First-principles data

Crystal	Symmetry	Case	Functional	Work function φ [eV]
Cu₁₀Sn₃	No. 176	(101̄0) surface, Sn-terminated, with Cu₅Sn beneath	r²SCAN	4.7
AgGaSe₂	No. 31	(010) surface, Se-terminated, with Ag beneath	r2SCAN+rVV10	5.0